{"compound": "single F-for-O substitution in an amorphous oxide with cation composition In:Ga:Zn = 1:3:2", "system": "at the oxygen site bound to gallium at 1.82 and 1.88 Å and to zinc at 1.94 Å before defect formation", "method": "HISS", "remark": "a learned potential made the glass; not checked against measurements; one site in one model", "reaction energy of filling the O vacancy (negative if favourable) (from ½F2, charge 0 when empty and +1 when filled, Fermi level at the conduction band minimum) [eV]": -3.81, "reaction energy of filling the O vacancy (negative if favourable) (from ½F2, charge +2 when empty and +1 when filled, Fermi level at the conduction band minimum) [eV]": -6.08}
{"compound": "single F-for-O substitution in an amorphous oxide with cation composition In:Ga:Zn = 5:1:6", "system": "where the removed O had bonds to Zn (1.99 and 2.12 Å) and In (2.05 and 2.31 Å)", "method": "r2SCAN", "remark": "a learned potential made the glass; not checked against measurements; one site in one model", "reaction energy of filling the O vacancy (negative if favourable) (from ½F2, charge 0 when empty and +1 when filled, Fermi level at the conduction band minimum) [eV]": -4.94, "reaction energy of filling the O vacancy (negative if favourable) (from ½F2, charge +2 when empty and +1 when filled, Fermi level at the conduction band minimum) [eV]": -4.83}
{"compound": "amorphous indium gallium oxide (1:2 In:Ga) with one O replaced by N", "system": "at the oxygen site bound to gallium at 1.94 and 1.97 Å and to indium at 2.19 Å before defect formation", "method": "HSE06 (relaxed in HSE06)", "remark": "a learned potential made the glass; not checked against measurements, and a related check on crystals missed; one site in one model", "reaction energy of filling the O vacancy (negative if favourable) (from ½N2, charge 0 when empty and -1 when filled, Fermi level at the conduction band minimum) [eV]": 0.19, "reaction energy of filling the O vacancy (negative if favourable) (from ½N2, charge +2 when empty and -1 when filled, Fermi level at the conduction band minimum) [eV]": 0.87}
{"compound": "one N atom replacing one O atom in a-InGaZnO4 cooled at a rate of 270 K ps⁻¹", "system": "where the host O had bonds of 1.84, 2.05, 2.14 and 2.18 Å to Ga, Zn, In and Zn, respectively", "method": "r2SCAN", "remark": "a learned potential made the glass; not checked against measurements, and a related check on crystals missed; one site in one model", "reaction energy of filling the O vacancy (negative if favourable) (from ½N2, charge 0 when empty and -1 when filled, Fermi level at the conduction band minimum) [eV]": -0.12, "reaction energy of filling the O vacancy (negative if favourable) (from ½N2, charge +2 when empty and -1 when filled, Fermi level at the conduction band minimum) [eV]": -0.85}
{"compound": "N on O's site in amorphous Ga2O3", "system": "at an O site originally bonded to Ga at 1.82 Å, Ga at 1.87 Å, Ga at 2.16 Å", "method": "HSE06 (relaxed in HSE06)", "remark": "a learned potential made the glass; not checked against measurements, and a related check on crystals missed; one site in one model", "reaction energy of filling the O vacancy (negative if favourable) (from ½N2, charge 0 when empty and -1 when filled, Fermi level at the conduction band minimum) [eV]": -0.86, "reaction energy of filling the O vacancy (negative if favourable) (from ½N2, charge +2 when empty and -1 when filled, Fermi level at the conduction band minimum) [eV]": -2.26}
{"compound": "amorphous gallium zinc oxide (1:5 Ga:Zn) with one O replaced by N", "system": "O site originally coordinated by four Zn atoms at 1.82, 2.05, 2.12 and 2.18 Å", "method": "HSE06", "remark": "a learned potential made the glass; not checked against measurements, and a related check on crystals missed; one site in one model", "reaction energy of filling the O vacancy (negative if favourable) (from ½N2, charge 0 when empty and -1 when filled, Fermi level at the conduction band minimum) [eV]": 0.29, "reaction energy of filling the O vacancy (negative if favourable) (from ½N2, charge +2 when empty and -1 when filled, Fermi level at the conduction band minimum) [eV]": -0.22}
{"compound": "amorphous gallium zinc oxide (2:1 Ga:Zn) with one O replaced by N", "system": "at the oxygen site bound to gallium at 1.81 and 1.88 Å and to zinc at 1.99 Å before defect formation", "method": "HSE06 (relaxed in HSE06)", "remark": "a learned potential made the glass; not checked against measurements, and a related check on crystals missed; one site in one model", "reaction energy of filling the O vacancy (negative if favourable) (from ½N2, charge 0 when empty and -1 when filled, Fermi level at the conduction band minimum) [eV]": -0.20, "reaction energy of filling the O vacancy (negative if favourable) (from ½N2, charge +2 when empty and -1 when filled, Fermi level at the conduction band minimum) [eV]": -0.44}
{"compound": "amorphous indium zinc oxide (1:2 In:Zn) with one O replaced by N", "system": "at the position of a host O atom formerly bound to Zn (1.86 Å), Zn (1.90 Å) and Zn (1.90 Å)", "method": "HSE06", "remark": "a learned potential made the glass; not checked against measurements, and a related check on crystals missed; one site in one model", "reaction energy of filling the O vacancy (negative if favourable) (from ½N2, charge 0 when empty and -1 when filled, Fermi level at the conduction band minimum) [eV]": 1.36, "reaction energy of filling the O vacancy (negative if favourable) (from ½N2, charge +2 when empty and -1 when filled, Fermi level at the conduction band minimum) [eV]": 0.95}
{"compound": "amorphous indium gallium oxide (3:1 In:Ga) with one O replaced by N", "system": "O site originally coordinated by four In atoms at 2.13, 2.21, 2.31 and 2.64 Å", "method": "DD-PBE0", "remark": "a learned potential made the glass; not checked against measurements, and a related check on crystals missed; one site in one model", "reaction energy of filling the O vacancy (negative if favourable) (from ½N2, charge 0 when empty and -1 when filled, Fermi level at the conduction band minimum) [eV]": 0.60, "reaction energy of filling the O vacancy (negative if favourable) (from ½N2, charge +2 when empty and -1 when filled, Fermi level at the conduction band minimum) [eV]": 1.19}
{"compound": "single F-for-O substitution in an amorphous oxide with cation composition In:Ga:Zn = 1:2:1", "system": "at an O site with original bond lengths of 1.93, 1.94 and 2.01 Å (Zn–O) and 2.02 Å (Ga–O)", "method": "HSE06", "remark": "a learned potential made the glass; not checked against measurements; one site in one model", "reaction energy of filling the O vacancy (negative if favourable) (from ½F2, charge 0 when empty and +1 when filled, Fermi level at the conduction band minimum) [eV]": -4.64, "reaction energy of filling the O vacancy (negative if favourable) (from ½F2, charge +2 when empty and +1 when filled, Fermi level at the conduction band minimum) [eV]": -4.38}
{"compound": "single F-for-O substitution in an amorphous oxide with cation composition In:Ga:Zn = 2:3:1", "system": "O site originally coordinated by two Ga at 1.95 and 2.12 Å and two In at 2.13 and 2.30 Å", "method": "DD-PBE0", "remark": "a learned potential made the glass; not checked against measurements; one site in one model", "reaction energy of filling the O vacancy (negative if favourable) (from ½F2, charge 0 when empty and +1 when filled, Fermi level at the conduction band minimum) [eV]": -4.22, "reaction energy of filling the O vacancy (negative if favourable) (from ½F2, charge +2 when empty and +1 when filled, Fermi level at the conduction band minimum) [eV]": -5.41}
{"compound": "single F-for-O substitution in an amorphous oxide with cation composition In:Ga:Zn = 1:3:6", "system": "where the host O had one 1.83 Å bond to Ga and three bonds to Zn of 1.94, 1.94 and 2.40 Å", "method": "HISS", "remark": "a learned potential made the glass; not checked against measurements; one site in one model", "reaction energy of filling the O vacancy (negative if favourable) (from ½F2, charge 0 when empty and +1 when filled, Fermi level at the conduction band minimum) [eV]": -3.97, "reaction energy of filling the O vacancy (negative if favourable) (from ½F2, charge +2 when empty and +1 when filled, Fermi level at the conduction band minimum) [eV]": -5.11}
{"compound": "single N-for-O substitution in an amorphous oxide with cation composition In:Ga:Zn = 4:2:3", "system": "O site originally coordinated by two Ga at 1.89 and 1.92 Å and two In at 2.29 and 2.30 Å", "method": "HSE06", "remark": "a learned potential made the glass; not checked against measurements, and a related check on crystals missed; one site in one model", "reaction energy of filling the O vacancy (negative if favourable) (from ½N2, charge 0 when empty and -1 when filled, Fermi level at the conduction band minimum) [eV]": -0.42, "reaction energy of filling the O vacancy (negative if favourable) (from ½N2, charge +2 when empty and -1 when filled, Fermi level at the conduction band minimum) [eV]": 0.50}
{"compound": "amorphous indium zinc oxide (1:3 In:Zn) with one O replaced by Cl", "system": "O site originally coordinated by four Zn atoms at 1.92, 1.96, 1.99 and 2.02 Å", "method": "HSE06 (relaxed in HSE06)", "remark": "a learned potential made the glass; not checked against measurements; one site in one model; includes a lasting rearrangement of the glass", "reaction energy of filling the O vacancy (negative if favourable) (from ½Cl2, charge 0 when empty and +1 when filled, Fermi level at the conduction band minimum) [eV]": -2.66, "reaction energy of filling the O vacancy (negative if favourable) (from ½Cl2, charge +2 when empty and +1 when filled, Fermi level at the conduction band minimum) [eV]": -1.96}
{"compound": "single N-for-O substitution in an amorphous oxide with cation composition In:Ga:Zn = 2:1:3", "system": "original O-site coordination: 1 Zn + 2 In at 1.89, 2.05 and 2.12 Å, respectively", "method": "HSE06", "remark": "a learned potential made the glass; not checked against measurements, and a related check on crystals missed; one site in one model", "reaction energy of filling the O vacancy (negative if favourable) (from ½N2, charge 0 when empty and -1 when filled, Fermi level at the conduction band minimum) [eV]": 1.50, "reaction energy of filling the O vacancy (negative if favourable) (from ½N2, charge +2 when empty and -1 when filled, Fermi level at the conduction band minimum) [eV]": 1.84}
{"compound": "single Cl-for-O substitution in an amorphous oxide with cation composition In:Ga:Zn = 3:2:1", "system": "O site originally coordinated by Ga (1.82 Å), Zn (1.88 Å) and In (2.14 Å)", "method": "DD-PBE0", "remark": "a learned potential made the glass; not checked against measurements; one site in one model", "reaction energy of filling the O vacancy (negative if favourable) (from ½Cl2, charge 0 when empty and +1 when filled, Fermi level at the conduction band minimum) [eV]": -1.18, "reaction energy of filling the O vacancy (negative if favourable) (from ½Cl2, charge +2 when empty and +1 when filled, Fermi level at the conduction band minimum) [eV]": -1.88}